compound	space group	system	method	mean nearest-neighbor separation [Å]	distance between the top and bottom atomic planes of the slab [Å]	shortest interatomic distance [Å]
tetragonal WSi2	I4/mmm	(001) surface, 7.8 Å film	DFT-PBEsol	2.548	6.360	2.546